When CoFe (P4mm) is calculated with DFT-PBEsol, the unit cell dimension a is 2.795 Å and the c-axis length is 11.24 Å.
When the (010) face of FrHPo (Amm2) (6.2 Å film) is calculated with DFT-r2SCAN, the E_surf is 0.14 J m-2.
We ran DFT-r2SCAN on the (110) face of Mg2Hf2Ti (I4/mmm) (4.2 Å film) and found that its E_surf is 1.44 J m-2.
We ran DFT-HSE06 on Pt8AgAu (P2/m) and found that its calculated E_g is 0.00 eV.
When the (110) surface of TiPd4 (I4/m) (13.1 Å film) is calculated with r2SCAN+SOC, the vacuum work function is 4.38 eV.
We ran DFT-HSE06 on the neutral O interstitial in Ba2MgAl2As4 (C2/m) (36-atom cell) and found that its calculated largest spacing between adjacent energy levels near the Fermi level is 1.116 eV and its calculated HOMO-LUMO energy gap ΔE_HL is 1.116 eV.
When a neutral Al vacancy defect (next to 4 Cu and 4 Ni) in Ni3CuAl4 (Pmmm) (32-atom cell, from the pure elements) is calculated with BEEF-vdW (remark: doubtful: it includes the strain energy of another functional's geometry), the formation energy is 1.40 eV.
When the (10-11) face of Zr2C (R-3m) (11.3 Å film) is calculated with DFT-HSE06, the vacuum work function is 3.01 eV.
When the (101) face of Sr2SbBr (I41/amd) (11.6 Å film) is calculated with r2SCAN+D4+SOC, the EA is 1.47 eV.
We ran MACE-MPA-0 (machine-learned potential) on Zr2FeIn (P4/mmm) and found that its lowest optical-branch frequency at the BZ center (negative for an imaginary mode) is 59.58 cm^-1.
When a Sn-on-Nb substitution in GdNbO4 (C2/c) (1 in 4) is calculated with DFT-PBEsol, the total magnetic moment per cell is 27 μ_B and the highest spin moment of any atom is 6.852 μ_B.
When a Ge-on-Si substitution (next to 1 Si, 5 Ti and 3 Zr) in Zr2Ti3Si4 (P21/c) (1 in 16) is calculated with DFT-r2SCAN, the substitution energy E_sub is 0.23 eV.
We ran DFT-r2SCAN on the (010) face of Pd4AuSn (C2/m) (7.9 Å film) and found that its average nearest-neighbor distance ⟨d_NN⟩ is 2.747 Å, its slab thickness between the outermost nuclei is 5.839 Å and its smallest interatomic separation is 2.701 Å.
We ran DFT (LDA) on Sc6IrAg5 (C2/m) and found that its DOS within ~0.4 eV of E_F is 0.842 states/eV per atom.
We ran AM05 on the neutral O interstitial in ordered Sn0.4Ge0.6 (Cm) (30-atom cell) and found that its DOS within ~0.4 eV of E_F is 0.090 states/eV per atom.
We ran PET-OMAD-S (machine-learned potential) on Sr2LaRh (R3m) and found that its incompressibility is 15 GPa.
When a (110) film of ThSb (about 11 Å thick, with Gd for the outermost Th) is calculated with DFT-PBEsol, the average nearest-neighbor distance ⟨d_NN⟩ is 3.239 Å, the thickness excluding van der Waals radii is 8.326 Å and the minimum distance d_min from a substitution site to any atom in the rest of the slab is 3.174 Å.
When a neutral Rh vacancy defect in SrMg2Rh2 (I4/mmm) (25-atom cell) is calculated with DFT-HSE06, the DOS within ~0.4 eV of E_F is 0.327 states/eV per atom.
We ran PET-MAD-S 1.6 (machine-learned potential) on Hf3Zn2 (P4/mmm) and found that its c44 is 59.64 GPa, its Poisson's ratio from the Hill-averaged bulk and shear moduli is 0.362, its isotropic aggregate V_P is 3.605 km s⁻¹, its shear sound speed (polycrystalline) is 1.679 km s⁻¹ and its Debye temperature (elastic) is 212.3 K.
When the (110) surface of RuSn (Pm-3m) (9.0 Å film) is calculated with DFT-HSE06 (remark: doubtful: it includes the strain energy of another functional's geometry), the E_surf is 1.24 J m-2.
When MgZrSe2 (P63/mmc) is calculated with SevenNet-l3i5+D3(BJ) (machine-learned potential) (remark: without LO-TO splitting), the ω_max(Γ) is 279 cm^-1.
We ran DSH on a neutral vanadium vacancy defect in NiSe2V2O10 (P-1) (30-atom cell) (remark: doubtful) and found that its calculated largest spacing between adjacent energy levels near the Fermi level is 1.391 eV, its calculated HOMO-LUMO energy gap ΔE_HL is 1.391 eV, its total magnetic moment per cell is 3 μ_B and its highest spin moment of any atom is 1.420 μ_B.
When the (10-10) face of TiRh3 (P63/mmc) (9.4 Å film) is calculated with DFT-HSE06, the vacuum work function is 4.28 eV.
When the (010) face of GeSi5 (P21/m) (7.7 Å film, hydrogen-capped) is calculated with HISS, the calculated E_g^dir is 2.132 eV.
When CoAlO4 (Cmmm) is calculated with MACE-MPA-0 (machine-learned potential), the G_VRH is 63.72 GPa, the polycrystalline Young's modulus (Hill) is 167.4 GPa, the Poisson's ratio from the Hill-averaged bulk and shear moduli is 0.313, the isotropic aggregate V_P is 7.201 km s⁻¹, the shear sound speed (polycrystalline) is 3.754 km s⁻¹ and the Debye temperature (elastic) is 597.4 K.
We ran DFT-PBEsol on LaBiTe (Pnma) (remark: doubtful: the gap is so narrow that the bands may be crossed or inverted) and found that its calculated E_g is 0.04 eV.
We ran DFT-PBEsol on Ti2WSi2 (P4/mbm) and found that its DOS within ~0.4 eV of E_F is 0.466 states/eV per atom, its G_VRH is 126.2 GPa, its polycrystalline Young's modulus (Hill) is 310.8 GPa, its c11 is 387.3 GPa, its c13 is 117.9 GPa and its c33 is 252.1 GPa.
We ran DFT-r2SCAN on the (10-10) face of Mg6Pt2Ag (P-3m1) (11.9 Å film) and found that its DOS within ~0.2 eV of E_F is 0.346 states/eV per atom.
We ran DFT-r2SCAN on the (11-20) face of Ir2Co3Ag (P3m1) (4.0 Å film) and found that its DOS within ~0.2 eV of E_F is 0.640 states/eV per atom, its spin polarization P close to the Fermi level is -31.44 % and its highest spin moment of any atom is 2.184 μ_B.
When Ba2SrZn3O6 (C2) is calculated with DFT-PBEsol, the orientationally averaged electronic relative permittivity ε_r,∞ is 4.191 and the long-wavelength refractive index n_∞ averaged over polarisation directions is 2.047.
When K2AsPH2 (P1) is calculated with DFT-r2SCAN (remark: doubtful: it includes the strain energy of another functional's geometry), the KPH–KAsH mixing energy (P1 endmembers as reference) is 5.690 meV atom⁻¹.
We ran BEEF-vdW on Ga substituting for Al (site 4 of 6) in RhCo2Ni3Al6 (P4mm) (1 in 24) and found that its DOS within ~0.4 eV of E_F is 0.455 states/eV per atom, its spin polarization P close to the Fermi level is 2.97 % and its highest spin moment of any atom is 0.251 μ_B.